First-principles data

Within r2SCAN, polar Pca2₁ Hf0.5Zr0.5O2 with anion-site N at 3.12% and charge-compensating O vacancies at 1.56% of the O sites (zero stress, single Hf16Zr16O61N2 SQS, single domain, axis 1 ∥ long axis, axis 3 ∥ P (fluorite reference)) (remark: not checked against measurements) is found to have an elastic stiffness C11 of 375 GPa, an elastic stiffness C22 of 397 GPa, an elastic stiffness C33 of 403 GPa, an elastic stiffness C23 of 133 GPa, an elastic stiffness C13 of 112 GPa and an elastic stiffness C12 of 145 GPa.

Within RPBE, P on the Si site at the Σ11 (113)[1-10] symmetric tilt grain boundary of fluorite-structured CoSi2 (areal solute density 1.07 atoms/nm²) (remark: not checked against measurements) is found to have an E_seg at the most stable site vs. the same site type in bulk CoSi2 (negative if bound) of -0.26 eV.

Benzotriazole adsorbed on clean (111) surface of copper (slab cell with a surface area of 0.88 nm²) was studied in r2SCAN+rVV10, where its adsorption-induced change in cell dipole moment, positive with the positive end outward equals 0.80 e Å, its work function change ΔΦ on adsorption equals -1.63 eV, its zero-point energy correction to the adsorption energy equals 0.02 eV and its molar entropy of adsorption (harmonic) at 250 °C and 1 bar equals -178 J/(mol K).

an O vacancy in amorphous In-Ga oxide (In:Ga = 3:1) was studied in HSE06 (remark: a learned potential made the glass; not checked against measurements), where its σ_sites of the minimum single-hop vacancy hopping barrier, q = +2 equals 0.22 eV.